## cubic MnMoV₂ [Fm-3m], (110) surface plane, 6.2 Å thick film
PET-OMat-S (machine-learned potential) results
surface energy: 2.83 J/m2

## cubic CoTi₂ [Fd-3m], zirconium replacing titanium (ZrTi) (6-fold site), sublattice concentration 1/16
OFR2 results
DOS near EF (about ±0.4 eV): 1.055 states/eV per atom

## cubic Co₈N [Fm-3m]
PBEsol+DMFT results
largest paramagnetic-state d-shell local moment at long times: 1.179 μ_B
largest instantaneous d-shell moment m_inst: 1.741 μ_B
quasiparticle mass enhancement 1/Z: 2.372

## orthorhombic Ta₂BaNaO₆ [Cmmm], neutral tantalum vacancy (VTa), periodic cell with 30 atoms
r2SCAN meta-GGA results
DOS near EF (about ±0.4 eV): 0.599 states/eV per atom